DFT results

Calculations on the orthorhombic NbPt2(110) surface (Immm) (d_slab = 11.4 Å) with HISS yield a work function φ of 4.98 eV.

Calculations on Pt9Sn2Bi (P4/mmm) with OFR2 yield a DOS near EF (about ±0.4 eV) of 0.504 states/eV per atom.

With r²SCAN, we obtain for Se substituting for Te in Ag2SnSTe2 (Cm) (1 in 12) (remark: doubtful: it includes the strain energy of another functional's geometry) an energy of substitution of -0.25 eV.

With HISS, we obtain for the (11-20) surface of YNi4ZnSn2 (R-3m) (6.3 Å film) (remark: doubtful) a DOS near EF (about ±0.2 eV) of 0.399 states/eV per atom.